Calculated properties

We ran HSE06 on r2SCAN+rVV10 geometries on the RP-type layered perovskite Sr<sub>5</sub>Zr<sub>4</sub>O<sub>13</sub> (at equilibrium lattice parameters) (remark: not checked against measurements) and found that its energy of formation from 4 perovskite SrZrO<sub>3</sub> plus 1 rock-salt SrO is 55.1 meV per formula unit.